Ti3S5Se (P3m1), Br substituting for S (site 2 of 5), 1 in 20
functional: r2SCAN+D3(BJ)
density of states within about 0.4 eV of the Fermi energy: 0.221 states/eV per atom

Sn<sub>5</sub>Ge<sub>11</sub> (Pmm2, no. 25), antimony substituting for tin (site 1 of 3), 1 of 10 replaced
functional: r²SCAN
density of states within about 0.4 eV of the Fermi energy: 0.115 states/eV per atom

TiMoSe<sub>2</sub>Te<sub>2</sub> (P3m1, no. 156)
functional: LDA
density of states within about 0.4 eV of the Fermi energy: 0.422 states/eV per atom

Sn<sub>2</sub>CGe (R3m, no. 160), phosphorus substituting for germanium, x_P = 25%
functional: GGA-PBE
density of states within about 0.4 eV of the Fermi energy: 0.218 states/eV per atom

Heusler VFe<sub>2</sub>Al, neutral iron on the aluminum site, 32 atoms per supercell
functional: GGA-PBEsol
density of states within about 0.4 eV of the Fermi energy: 0.410 states/eV per atom
spin polarization P close to the Fermi level: 7.26 %
M<sub>tot</sub> per cell: 4.547 μB
largest local magnetic moment (spin contribution): 2.725 μB

TaNb3Co8 (R3m), Fe substituting for Co (site 1 of 4), 12.5% Fe
functional: PBE+rVV10L
density of states within about 0.4 eV of the Fermi energy: 1.463 states/eV per atom
spin polarization P close to the Fermi level: -5.93 %
M<sub>tot</sub> per cell: 2.206 μB
largest local magnetic moment (spin contribution): 1.228 μB

InGaBi2 (R-3m), Zn substituting for In, 1 in 7
functional: GGA-PBE
density of states within about 0.4 eV of the Fermi energy: 0.581 states/eV per atom

Ga<sub>3</sub>NPAs (P3m1, no. 156), tin substituting for arsenic, 1 of 4 replaced
functional: vdW-DF-cx
density of states within about 0.4 eV of the Fermi energy: 0.135 states/eV per atom

CoNiSi<sub>4</sub> (R-3m, no. 166), neutral nickel on the silicon site (4-fold site), 24 atoms per supercell
functional: LDA
density of states within about 0.4 eV of the Fermi energy: 0.365 states/eV per atom

TiSi (titanium monosilicide) (Cmmm, no. 65), neutral silicon on the titanium site, 32-atom supercell at +0.8% (010) epitaxial strain
functional: GGA-PBEsol
density of states within about 0.4 eV of the Fermi energy: 0.608 states/eV per atom

Hg<sub>3</sub>Li (P6<sub>3</sub>/mmc, no. 194), neutral mercury vacancy, 24 atoms per supercell
functional: r2SCAN+SOC
density of states within about 0.4 eV of the Fermi energy: 0.310 states/eV per atom

SnSi<sub>2</sub>Ge<sub>3</sub> (P3m1, no. 156), neutral tin vacancy, 24 atoms per supercell
functional: GGA-PBE
density of states within about 0.4 eV of the Fermi energy: 0.247 states/eV per atom